First-principles data

gaseous RuI2(CO)3⁺, doublet, rearranged, cation of: tricarbonyldiiodoruthenium
functional: ωB97X-D3(BJ)
shortest Ru-I distance: 2.612 Å
shortest Ru-C distance: 1.846 Å